According to r²SCAN+rVV10, Mo/W(110) (single adatom, 1.5% biaxial tensile strain) (remark: this method missed its lab check on metal adatoms) has an adsorption energy referenced to the isolated gas-phase atom (negative if bound) of -5.402 eV.
At the RPBE level, a single Cu adatom on Cu(111) with Pt in a quarter of its top layer (remark: the same calculation in r2SCAN+rVV10 missed its lab check on metal adatoms; the added element's arrangement is assumed) shows an adsorption energy referenced to the isolated gas-phase atom (negative if bound) of -2.290 eV.
At the PBEsol level, a single Mo adatom on a pseudomorphic two-layer Nb film on Mo(110) (remark: the same calculation in r2SCAN+rVV10 missed its lab check on metal adatoms; the added element's arrangement is assumed) shows an adsorption energy referenced to the isolated gas-phase atom (negative if bound) of -4.892 eV.
At the PBEsol level, a single Mo adatom on Ru(0001) with a quarter monolayer of N (remark: the same calculation in r2SCAN+rVV10 missed its lab check on metal adatoms; the added element's arrangement is assumed) shows an adsorption energy referenced to the isolated gas-phase atom (negative if bound) of -5.637 eV.
According to RPBE, the Ru monomer on a monolayer of W strained pseudomorphically to Ta(110) (remark: the same calculation in r2SCAN+rVV10 missed its lab check on metal adatoms; the added element's arrangement is assumed) has an adsorption energy referenced to the isolated gas-phase atom (negative if bound) of -5.979 eV.
At the PBEsol level, a single Au adatom on Au(111) under 3% biaxial compressive strain (remark: the same calculation in r2SCAN+rVV10 missed its lab check on metal adatoms) shows an adsorption energy referenced to the isolated gas-phase atom (negative if bound) of -2.734 eV.
According to HSE06+D3(BJ)//r²SCAN+rVV10, a single H atom adsorbed on bare Si(100) in the p(2×2) asymmetric-dimer reconstruction (remark: not checked against measurements; D3's coefficients switch near this geometry) has an adsorption energy referenced to the isolated gas-phase atom (negative if bound) of -3.157 eV.